Simulation summary

Formula, Symmetry, Case, Functional, Remark, Result
Mg2AgGeTe4, I-42m, "neutral Ge vacancy, 32-atom cell", OFR2, -, electronic density of states near the Fermi level (within about 0.4 eV) 0.170 states/eV per atom
AuSnAs, "P3m1, #156", "substitutional Bi impurity at the Sn site, 1 out of 9", HSEsol, -, electronic density of states near the Fermi level (within about 0.4 eV) 0.422 states/eV per atom
Ta2Mo3, "I4/mmm, #139", "neutral Mo vacancy (8-fold site), 25-site supercell", SOGGA, -, electronic density of states near the Fermi level (within about 0.4 eV) 0.613 states/eV per atom
Mn2FeSn, "F-43m, #216", "neutral Mn antisite on the Fe site, 32-site supercell", GGA-PBEsol, doubtful, electronic density of states near the Fermi level (within about 0.4 eV) 0.733 states/eV per atom; spin polarization near the Fermi level 58.34 %; total spin moment per cell 15.15 Bohr magnetons; maximum atom-resolved spin moment 2.862 Bohr magnetons
MgLa4Cu, "P4/mmm, #123", -, GGA-PBEsol, -, electronic density of states near the Fermi level (within about 0.4 eV) 1.203 states/eV per atom; Hill-averaged shear modulus G_H 16.15 GPa; E_VRH 41.01 GPa; stiffness matrix element C11 54.75 GPa; stiffness matrix element C12 20.13 GPa; stiffness matrix element C13 25.45 GPa
Hf2TiGe2, "C2/m, #12", -, HSE06 hybrid DFT, -, electronic density of states near the Fermi level (within about 0.4 eV) 0.447 states/eV per atom
BaScP2O8, "P-3m1, #164", "neutral O vacancy (3-fold site), 36-site supercell", GGA-PBEsol, -, electronic density of states near the Fermi level (within about 0.4 eV) 0.510 states/eV per atom
SrAg4Zn, "P3m1, #156", -, AM05, -, electronic density of states near the Fermi level (within about 0.4 eV) 0.405 states/eV per atom
YAlC, "Cmcm, #63", -, DFT-LDA, -, electronic density of states near the Fermi level (within about 0.4 eV) 0.153 states/eV per atom
Fe4SiGe3, "Im-3m, #229", -, DFT-LDA, -, electronic density of states near the Fermi level (within about 0.4 eV) 0.601 states/eV per atom
Sr4MnSnO8, P4/mmm, -, DFT-LDA, not the ground state, electronic density of states near the Fermi level (within about 0.4 eV) 0.216 states/eV per atom; spin polarization near the Fermi level 85.45 %; maximum atom-resolved spin moment 2.630 Bohr magnetons
MnCo2Al, "Fm-3m, #225", "substitutional Zn impurity at the Mn site, 1 out of 8", TM, -, electronic density of states near the Fermi level (within about 0.4 eV) 0.703 states/eV per atom; spin polarization near the Fermi level 39.20 %; total spin moment per cell 29.52 Bohr magnetons; maximum atom-resolved spin moment 2.732 Bohr magnetons